Simulation summary

With r²SCAN, we obtain for hexagonal BHf3Sn3Zr2 (P63/mcm) a volume of 20 Å³/atom.